1. trigonal NiAl8MoTa2 (P3m1): r²SCAN V/N 14.9 Å3/atom
2. monoclinic ErNaCl4 (P2/c): GGA-PBEsol V/N 26.9 Å3/atom
3. tetragonal Ni2PtCoSi2 (P4mm): PET-OMat-S (machine-learned potential) V/N 12.2 Å3/atom
4. monoclinic K2Rb2HClBr2 (P2/m): GGA-PBEsol V/N 33.6 Å3/atom
5. monoclinic ordered ZnSi0.5Ge0.5P2 (Pm): GGA-PBEsol V/N 19.4 Å3/atom
6. monoclinic Ga4Au3CuSc4 (Pm): PET-MAD-S 1.6 (machine-learned potential) V/N 17.8 Å3/atom
7. trigonal RhLiSe2 (P-3m1): N12 V/N 17.5 Å3/atom
8. MgCd2Y3Au2Ag (Amm2): rMS-RPBEl V/N 22.9 Å3/atom
9. orthorhombic AlAg2ZnBa4 (Pmm2): r²SCAN V/N 36.4 Å3/atom
10. tetragonal AlRbF2Cl2 (P4/mmm): GGA-PBEsol V/N 19.0 Å3/atom
11. cubic LuYF6 (Fm-3m): rSCAN V/N 19.9 Å3/atom
12. hexagonal AlHf2 (P63/mmc): GGA-PBEsol V/N 19.3 Å3/atom
13. tetragonal Pt8Ta (I4/mmm): PET-OMAD-S (machine-learned potential) V/N 15.1 Å3/atom
14. orthorhombic Cr3Mn5W4Ge2Si2 (Fmm2): GGA-PBEsol V/N 12.4 Å3/atom
15. orthorhombic InAl11P2Sb10 (Amm2): r²SCAN V/N 28.3 Å3/atom
16. rhombohedral YCaPS (R3m): r²SCAN V/N 23.3 Å3/atom